Computed values

Q: What does HSE06 give for a neutral Se vacancy (4-fold site) in Tl2Cu2HfSe4 (C2/m) (27-atom cell, from the pure elements) (remark: doubtful: it includes the strain energy of another functional's geometry)?
A: The E$_{form}$ is 2.56 eV.

Task: estimate the HSE06 result for Ti$_5$VC$_3$N$_3$ (Pm).
Answer: average DOS within approximately ±0.4 eV of the Fermi level 0.283 states/eV per atom

Task: estimate the HSE06 result for HPbOI (Pnma).
Answer: formation energy -1.01 eV/atom

Q: What does r2SCAN give for the (110) surface of Mg3ZnIn2 (P4/mmm) (6.7 Å film)?
A: The average DOS within approximately ±0.2 eV of the Fermi level is 0.361 states/eV per atom.

Task: estimate the r2SCAN result for intermetallic IrCoZn$_6$ (Pmm2).
Answer: cell parameter a 4.214 Å, cell length b 5.225 Å, unit cell dimension c 4.757 Å, ρ 10.20 g/cm^3, nearest-neighbor distance averaged over all atoms 2.556 Å and mean nearest-neighbour (NN) distance of iridium for a coordination number of 12 2.656 Å

Task: estimate the r2SCAN result for Si4CSn3 (P-4m2).
Answer: calculated band gap 0.00 eV

Task: estimate the r2SCAN+rVV10 result for $\mathrm{V_{Pt}}^{0}$ (site 2 of 5) in intermetallic MoCrPt$_{14}$ (P4/mmm) (32-atom cell, from the pure elements).
Answer: E$_{form}$ 1.09 eV

Task: estimate the GAM result for Lu substituting for Ta in theta-TaN (P-6m2) (1 in 18).
Answer: average DOS within approximately ±0.4 eV of the Fermi level 0.262 states/eV per atom

Q: What does PBEsol give for a Rb$_2$KOCl(110) slab (Cmcm) (7.9 Å film)?
A: The calculated minimum direct band gap is 0.897 eV.

Q: What does vdW-DF3-opt2 give for $\mathrm{B_{i}}^{0}$ in lanthanum rhodium germanide La$_2$RhGe (Amm2) (24-atom cell, from the pure elements) (remark: doubtful: it includes the strain energy of another functional's geometry)?
A: The E$_{form}$ is 0.15 eV.

Task: estimate the HSE06 result for a Sn$_4$OF$_6$(010) slab (P2$_1$2$_1$2$_1$) (10.7 Å film).
Answer: specific surface energy 0.08 J m-2

Q: What does PBEsol give for a neutral P-on-Fe antisite in ThFe4P12 (Im-3) (34-atom cell, from the pure elements)?
A: The E$_{form}$ is 5.19 eV.